First-principles data

BEEF-vdW on rescaled rev-vdW-DF2 geometries run on subsurface interstitial S under the Si-terminated tetragonal WSi2(112) surface, 1.2 S atoms/nm², most stable site 2.15 to 4.3 Å deep (remark: the same calculation in rev-vdW-DF2 missed its lab check on pure metals; metastable, as a structure with a displaced host atom lies over 1 eV lower) finished: E_abs (S reference: H2S(g) − H2(g), exothermic if < 0) = 5.77 eV, E − E(S on surface) = 7.02 eV
BEEF-vdW on rev-vdW-DF2 geometries run on pristine W(110), ordered monolayer of the carboxylic acid C7H6O2 (R-COOH → RCOO* + ½ H2, R = phenyl) (remark: not checked against measurements; a small difference, which magnifies errors; at one density or more, a carboxylate has bent over, and binds through its carbon too; at one density or more, a ring has leant over, and binds through its carbons) finished: ΔE_rxn per additional molecule for a coverage change from 3.54 to 4.04 nm⁻² (exothermic if negative) = -0.9 eV, ΔE_rxn per additional molecule for a coverage change from 4.04 to 4.72 nm⁻² (exothermic if negative) = -4.0 eV